Calculated properties

Crystal  Space group  System  Theory  Remark  Result
K2RbFrOCl2  I4mm  -  PET-MAD-S 1.6 (machine-learned potential)  -  shear modulus (Hill average) 8.01 GPa; Young's modulus (Hill average) 20.43 GPa; elastic constant C11 35.09 GPa; elastic constant C12 8.36 GPa; elastic constant C13 7.67 GPa; elastic constant C33 22.37 GPa
Zn5CdS5Se  P3m1  -  r²SCAN-L  -  computed smallest direct gap 1.496 eV
Mn2CoGe  F-43m  -1.5% uniaxial strain along [001]  PBEsol+DMFT  -  computed band gap 0.00 eV
ordered Hf0.5Zr0.5AgCuAl  P-4m2  in the HfZrPd2Cu2Al2 lattice  DFT (PBEsol)  -  density of states within about 0.2 eV of the Fermi level 0.333 states/eV per atom
TlCs4I4Cl  I4  under uniaxial strain of +1.6% in the [100] direction, other dimensions fixed  hybrid DFT (HSE06)  without LO-TO splitting  highest zone-center phonon frequency 103 cm⁻¹
Ti3In2Al  P4/mmm  -  DFT (r2SCAN)  -  resistivity from phonons at 300 K (in the basal plane) 16.17 μΩ cm; resistivity from phonons at 300 K (along c) 74.60 μΩ cm; electron-phonon coupling constant λ 0.281; electrons' mean free path at 300 K 6.279 nm
ordered Fe3Al0.5Ga0.5Si2  I4/mmm  uniaxial strain ∥ [001]: +1.5%  DFT (r2SCAN)  -  lattice constant a 3.881 Å; lattice constant c 16.97 Å; density 7.070 g/cm³; mean distance to the nearest neighbour 2.366 Å; shortest distance from Ga to its first shell of neighbours 2.481 Å; longest distance from Ga to its first shell of neighbours 2.849 Å
Nb2Zr2CN  P3m1  in the Ta2Nb2CN lattice  BEEF-vdW  -  density of states within about 0.2 eV of the Fermi level 0.588 states/eV per atom
SnCu2CdTe3Se  Cm  -  vdW-DF-cx  -  formation energy -0.09 eV per atom
CaMnSe2  R-3m  -  MACE-MPA-0 (machine-learned potential)  not the ground state; without LO-TO splitting  highest zone-center phonon frequency 207 cm⁻¹
In2BP3  I-4m2  -  DFT (PBEsol)  without LO-TO splitting  highest zone-center phonon frequency 604 cm⁻¹
ordered In0.8Al0.2As0.6Sb0.4  R3m  +1.5% biaxial (0001) strain at constant perpendicular cell length  DFT (r2SCAN)  without LO-TO splitting  highest zone-center phonon frequency 311 cm⁻¹
Nb3HfP4  Pm-3m  -  DFT (PBEsol)  -  bulk modulus 175 GPa
MoNbGe2  Imm2  -  hybrid DFT (HSE06)  -  computed band gap 0.00 eV
In2CdSiO6  R3  biaxially strained by +2.25% in the (0001) plane  B3LYP  -  computed smallest direct gap 3.362 eV
ZnAgCuGeS4  I-4  -  DFT (PBEsol)  -  bulk modulus 78 GPa